Simulation summary

formula & symmetry & system & functional & result \\
\hline
ordered InP₀.₅As₀.₅ & No. 8 & neutral As-on-In antisite (site 2 of 4), 32 atoms per supercell & HSE & mean outward NN displacement Δr around the defect -0.016 Å; largest displacement of a host atom 0.062 Å \\
MgZnGeO4 & Cm & - & r²SCAN & Ge–neighbour distance averaged over the 4 closest atoms 1.784 Å \\
AgCuHgSiS₄ & No. 82 & - & PET-MAD-S 1.6 (machine-learned potential) & compression modulus 67 GPa \\
IrAl6Si2 & P-62m & (10-10) surface, 5.8 Å film & DFT-LDA & calculated bandgap energy 0.0 eV \\
Co2FeSi & Fm-3m & Sb substituting for Si, 1 in 8 & HSE & density of states N(E) averaged over approximately EF ± 0.4 eV 0.114 states/eV per atom; total spin magnetic moment of the cell 49 μB; maximum local spin moment 3.344 μB \\
Ba₂Mg₂ScBi₄ & No. 12 & (001)-oriented surface, 14.4 Å thick film & r²SCAN & work function φ 2.4 eV \\
Co3GaAl3 & R-3m & - & HSE12s & density of states N(E) averaged over approximately EF ± 0.4 eV 0.201 states/eV per atom; spin polarization P close to the Fermi level 10.17 %; maximum local spin moment 1.563 μB \\
Ca5Ga & P4/mmm & - & r²SCAN & volume per atom 36 Å³ per atom \\